Calculated properties

wurtzite GaN, Sc–F defect pair (Sc(Ga)–F(i)), charge 0, spin 1/2, about Cs symmetry, nucleus: Ga with 4 N at 1.95 to 1.96 Å, 2.7 Å from the atom with the most spin / PBEsol on HSE06 geometries (remark: this charge is never the stable one; the isotropic part lacks core polarization) / isotropic ⁶⁹Ga hyperfine coupling a: -12.8 MHz / axial ⁶⁹Ga hyperfine coupling b (A∥ = a + 2b): 0.86 MHz
β-Ga2O3 in C2/m, N on O's site next to S on O's site, charge 0, spin 1/2, on the O site with 3 Ga at a mean 1.91 Å and the O site with 3 Ga at a mean 1.87 Å, about C1 symmetry, nucleus: Ga with 3 O at 1.84 to 1.87 Å and 1 N at 1.89 Å, 1.89 Å from the atom with the most spin / HSE (remark: this charge is never the stable one; the isotropic part lacks core polarization) / isotropic ⁶⁹Ga hyperfine coupling a: -119 MHz / axial ⁶⁹Ga hyperfine coupling b (A∥ = a + 2b): 2.93 MHz